First-principles data

When Cu₅O₄F (space group P1, no. 1) is calculated with r2SCAN, the formation energy per atom is -0.86 eV atom⁻¹. We ran r2SCAN on MnRhTe (space group F4̄3m, no. 216) and found that its V/N is 19.3 Å^3/atom. When CuMn₄SbTe₃ (space group Cm, no. 8) is calculated with r2SCAN+rVV10, the net spin moment is 0.00 μB per atom. When vanadium diiodide (space group Pnnm, no. 58) is calculated with r2SCAN+U+rVV10, the largest site-resolved magnetic moment is 2.69 μB, the μ_0M_s is 0.37 T and the energy change from FM to the most stable non-FM ordering is 4 meV per magnetic atom.